| Crystal | System | Method | Remark | Result |
|---|---|---|---|---|
| amorphous HfO2 with 6.7 OH per nm² | Cl atom (in Cl4MoO; bonded to Mo; one of 3 alike) of reacted MoOCl4 (split into Cl3MoO (on O) and Cl (on Hf)), coverage 0.84 per nm² | r2SCAN ΔSCF on r2SCAN+rVV10 geometries | not checked against measurements; one small patch, and a learned potential made the glass; other products may be lower | Cl 2p3/2 initial-state shift vs. Mo-bound Cl in MoOCl4(g) -1.88 eV |
| clean Si(100)-p(2×2) with buckled dimers | Cl atom (bonded to P; one of 3 alike) of intact adsorbed PCl3, coverage 0.85 per nm² | r2SCAN ΔSCF on r2SCAN+rVV10 geometries | not checked against measurements; at best metastable, as a reacted form is lower | Cl 2p3/2 initial-state shift vs. P-bound Cl in PCl3(g) 1.16 eV |
| clean (-111)-oriented monoclinic ZrO2 surface | Cl atom (bonded to O of the surface) of reacted Cl2 (split into Cl (on O) and Cl (on Zr)), coverage 0.75 per nm² | r2SCAN ΔSCF on r2SCAN+rVV10 geometries | not checked against measurements; other products may be lower | chlorine 2p3/2 binding energy shift excluding final-state relaxation (measured from Cl bonded to one neighbouring Cl in Cl2 vapour) -0.28 eV |